First-principles data

We ran HSE06 hybrid DFT on V_O–S complex near the a-HfO2/a-In2O3 interface (a-In2O3 side of interface 1, d = 0.6 Å) (remark: one site in one model; a metastable level; the glass itself may hold the carrier; includes a wider rearrangement of the stack; this method missed its lab check) and found that its thermodynamic charge-state transition energy (+3/+2) measured from the valence band top of amorphous In2O3 is 0.64 eV and its thermodynamic charge-state transition energy (+1/0) measured from the valence band top of amorphous In2O3 is 1.12 eV.